{"formula": "W2TiMoTe8", "sg": "P3m1, trigonal", "case": "neutral W-site vacancy (site 2 of 2), 36-atom supercell, elemental reference states", "xc": "r²SCAN-L", "remark": "doubtful: it includes the strain energy of another functional's geometry", "defect formation energy [eV]": 2.88}
{"formula": "W2CoPt", "sg": "I4/mmm, tetragonal", "case": "neutral Co-on-W antisite, 36-atom supercell, elemental reference states", "xc": "PBEsol", "defect formation energy [eV]": 0.34}
{"formula": "Pt11In5", "sg": "P2/m, monoclinic", "case": "neutral Pt-site vacancy (site 3 of 7), 32-atom supercell, Pt-rich conditions", "xc": "HSE06", "remark": "doubtful: it includes the strain energy of another functional's geometry", "defect formation energy [eV]": 1.26}
{"formula": "MoRh7", "sg": "Fm-3m, cubic", "case": "neutral Rh-site vacancy (next to 12 Rh), 32-atom supercell, Rh-rich conditions", "xc": "r²SCAN+D3(BJ)-ATM", "defect formation energy [eV]": 2.04}
{"formula": "CoNi5S8", "sg": "I-4m2", "case": "neutral S interstitial, 28-atom cell, from the pure elements", "xc": "r²SCAN+rVV10", "defect formation energy [eV]": 3.15}
{"formula": "Ca2Ni4ZnP3", "sg": "P-4m2, tetragonal", "case": "neutral Ni-site vacancy (site 2 of 3), 30-atom supercell, elemental reference states", "xc": "PET-OMat-S (machine-learned potential)", "defect formation energy [eV]": 1.17}
{"formula": "WSn3S4Se4", "sg": "R3m", "case": "neutral Sn vacancy, 48-atom cell, from the pure elements", "xc": "PET-OMat-S (machine-learned potential)", "defect formation energy [eV]": 2.31}
{"formula": "CoNbGe2", "sg": "P4/nmm, tetragonal", "case": "neutral Nb-site vacancy, 32-atom supercell, elemental reference states", "xc": "PBEsol", "defect formation energy [eV]": 2.46}
{"formula": "Hf3Rh2NiInAl2", "sg": "Cm, monoclinic", "case": "neutral Hf-site vacancy (site 2 of 2), 27-atom supercell, elemental reference states", "xc": "OFR2", "remark": "doubtful: it includes the strain energy of another functional's geometry", "defect formation energy [eV]": 3.42}
{"formula": "Y2MnIr4Si3", "sg": "P-4m2, tetragonal", "case": "neutral Y-site vacancy, 30-atom supercell, elemental reference states", "xc": "PET-OMat-S (machine-learned potential)", "remark": "not the ground state", "defect formation energy [eV]": 4.23}
{"formula": "Ti3MoRuCo", "sg": "P4mm, tetragonal", "case": "neutral Co-on-Ru antisite, 24-atom supercell, elemental reference states", "xc": "r²SCAN+rVV10", "defect formation energy [eV]": 1.06}
{"formula": "HfTeHI", "sg": "R3m, rhombohedral", "case": "neutral Te-on-I antisite, 28-atom supercell, elemental reference states", "xc": "r²SCAN+D3(BJ)", "defect formation energy [eV]": 1.29}
{"formula": "Y2Sc3AlN6", "sg": "Pm, monoclinic", "case": "neutral Y-site vacancy (site 1 of 2), 24-atom supercell, elemental reference states", "xc": "PBEsol", "defect formation energy [eV]": 8.43}
{"formula": "O3-type sodium titanium disulfide", "case": "neutral H interstitial, 28-atom supercell, elemental reference states", "xc": "PBEsol", "defect formation energy [eV]": 1.00}
{"formula": "martensitic NbCo2Sn", "case": "neutral Co-site vacancy (site 1 of 2), 32-atom supercell, elemental reference states", "xc": "r2SCAN", "remark": "doubtful", "defect formation energy [eV]": 0.21}
{"formula": "HfZr3N4", "sg": "P-6m2, hexagonal", "case": "neutral N-site vacancy (next to 6 Zr), 32-atom supercell, elemental reference states", "xc": "OFR2", "remark": "doubtful: it includes the strain energy of another functional's geometry", "defect formation energy [eV]": 3.82}
{"formula": "SnPt2S4Se2", "sg": "P3m1, trigonal", "case": "neutral S-site vacancy (site 4 of 4), 36-atom supercell, elemental reference states", "xc": "vdW-DF-cx", "remark": "doubtful: it relaxed to a cell whose proportions differ from the given one's by over 8%", "defect formation energy [eV]": 2.74}
{"formula": "Mo2IrRh5", "sg": "Amm2", "case": "neutral Rh vacancy (site 3 of 3), 32-atom cell, from the pure elements", "xc": "PBEsol", "defect formation energy [eV]": 2.65}
{"formula": "In2Al2N3P", "sg": "Pm", "case": "neutral In-on-P antisite, 32-atom cell, from the pure elements", "xc": "PET-OMAD-S (machine-learned potential)", "defect formation energy [eV]": 1.17}
{"formula": "Hf4InTe8", "sg": "R-3m, rhombohedral", "case": "neutral Hf-site vacancy (site 1 of 2), 26-atom supercell, elemental reference states", "xc": "optB86b-vdW", "remark": "doubtful: it includes the strain energy of another functional's geometry", "defect formation energy [eV]": 2.38}
{"formula": "LaHI2", "case": "neutral La vacancy in a sheet, 64-atom cell, from the pure elements", "xc": "PBEsol", "defect formation energy [eV]": 9.76}
{"formula": "ZnN2O6", "sg": "Pa-3", "case": "neutral Zn vacancy, 36-atom cell, from the pure elements", "xc": "PBEsol+D3(BJ)", "remark": "doubtful: it includes the strain energy of another functional's geometry", "defect formation energy [eV]": 5.21}
{"formula": "Ca2RhIn8", "sg": "P4/mmm, tetragonal", "case": "neutral Ca-site vacancy, 33-atom supercell, elemental reference states", "xc": "PBEsol", "defect formation energy [eV]": 1.98}
{"formula": "B3N2P", "sg": "C222, orthorhombic", "case": "neutral N-site vacancy (site 3 of 3), 24-atom supercell, elemental reference states", "xc": "PBEsol", "defect formation energy [eV]": 4.30}
{"formula": "Cd4SSe3", "sg": "Amm2, orthorhombic", "case": "neutral S-on-Se antisite (site 1 of 2), 32-atom supercell, elemental reference states", "xc": "LDA", "remark": "doubtful: it includes the strain energy of another functional's geometry", "defect formation energy [eV]": -0.16}
{"formula": "La2Rh4AlGe3", "sg": "P-4m2, tetragonal", "case": "neutral Rh-site vacancy (site 1 of 3), 30-atom supercell, elemental reference states", "xc": "PET-OMat-S (machine-learned potential)", "defect formation energy [eV]": 1.91}
{"formula": "NbCo3", "sg": "P3m1, trigonal", "case": "neutral Co-site vacancy (site 5 of 5), 36-atom supercell, Co-rich conditions", "xc": "r2SCAN", "remark": "not the ground state; doubtful", "defect formation energy [eV]": 2.12}
{"formula": "AgAuAl2O4", "sg": "P-6m2, hexagonal", "case": "neutral Au-site vacancy, 32-atom supercell, elemental reference states", "xc": "SCAN", "remark": "doubtful: it includes the strain energy of another functional's geometry", "defect formation energy [eV]": 0.12}
{"formula": "MgZn4Se5", "sg": "I-4, tetragonal", "case": "neutral Se-site vacancy (next to 1 Mg and 3 Zn), 30-atom supercell, elemental reference states", "xc": "r²SCAN+D3(BJ)", "defect formation energy [eV]": 3.98}
{"formula": "Ta2Pt9Ag", "sg": "P4/mmm, tetragonal", "case": "neutral Pt-site vacancy (site 1 of 4), 24-atom supercell, elemental reference states", "xc": "SCAN+rVV10", "remark": "doubtful: it includes the strain energy of another functional's geometry", "defect formation energy [eV]": 1.64}
{"formula": "WRuCu2Al6", "sg": "Amm2, orthorhombic", "case": "neutral Ru-on-Al antisite (site 3 of 6), 30-atom supercell, elemental reference states", "xc": "PET-MAD-S 1.6 (machine-learned potential)", "defect formation energy [eV]": -0.35}
{"formula": "Ti3Ta3C4Si2", "sg": "P-3m1, trigonal", "case": "neutral N interstitial, 48-atom supercell, elemental reference states", "xc": "MACE-MPA-0 (machine-learned potential)", "defect formation energy [eV]": -0.87}